DFT results

Task: estimate the ωB97X-D3(BJ) result for gaseous HfBr(NMe2)⁻ (doublet, anion of: bromo(dimethylamido)hafnium).
Answer: energy of zero-point vibrations 2.205 eV

Task: estimate the dielectric-dependent range-separated hybrid r2SCAN result for an adatom of In on free-standing monolayer 2H-MoTe2 (remark: the defect holds the carrier little better than the perfect sheet does; a charge is only barely stable; such values missed their lab check).
Answer: charge-state transition level (0/-) referenced to the VBM 1.77 eV, charge-state transition level (0/-) under the CBM 0.14 eV and Fermi-level position of the 0/-1 charge-state transition, with the vacuum level as zero -3.63 eV

Q: What does r2SCAN ΔSCF on r2SCAN+rVV10 geometries give for a Cl atom (in Cl3HHfLaO2; bonded to Hf and La) of the adsorbed product of the step La-O-H* + HfCl4 → La-O-HfCl3* + HCl (earlier: LaCp3 binds at O-H and loses Cp as CpH, then H2O replaces the grafted group's Cp with OH, releasing CpH (twice)) on hydroxylated α-cristobalite SiO$_{2}$(101) (single silanols, 4.9 OH/nm²) (surface concentration Γ = 0.61 nm⁻²) (remark: not checked against measurements; the product may have lower forms)?
A: The Cl 2p3/2 binding energy shift relative to Cl bonded to Hf in gas-phase HfCl$_{4}$ is -1.29 eV, the Cl 2p3/2 binding-energy shift excluding final-state relaxation, relative to Cl bound to Hf in gaseous HfCl$_{4}$ is -0.66 eV and the core-hole screening part of the Cl 2p3/2 CLS relative to Cl bonded to Hf in an isolated HfCl$_{4}$ molecule is -0.63 eV.

Task: estimate the DFT-r2SCAN result for an O atom (neighbours In at 2.05 Å (which has 3 O), In at 2.14 Å (5 O), In at 2.18 Å (6 O); 3.24 Å from the defect) at an O vacancy (charge +1; the missing O was bonded to 2 In and 2 Zn; nearest metals In at 1.9 Å, Zn at 2.1 Å, In at 2.4 Å, Zn at 2.5 Å and Zn at 3.5 Å) in a-InGaZnO (In:Ga:Zn = 2:1:3) (remark: a learned potential made the glass; this form is never the stable one in HSE06).
Answer: integrated s spin density within the atom's PAW sphere 0.004 electrons and n$_{p}$↑ − n$_{p}$↓ within the atomic PAW sphere 0.056 electrons